First-principles data

| formula | symmetry | system | functional | remark | result |
|---|---|---|---|---|---|
| GaBNP | - | V$_{\mathrm{N}}^{0}$ in a sheet, supercell of 32 atoms | HISS | doubtful | electron affinity 3.48 eV |
| ScCd$_3$InO$_6$ | R3m, rhombohedral | Pb$_{\mathrm{In}}$, 1 of 4 replaced | HSE06 | - | calculated widest gap near the Fermi level 0.638 eV; calculated gap between filled and empty levels 0.000 eV |